Calculated properties

GeN₄Si₂ in P2₁/m, (010)-oriented surface, 7.4 Å thin film by GGA-PBEsol -> electron affinity χ 4.64 eV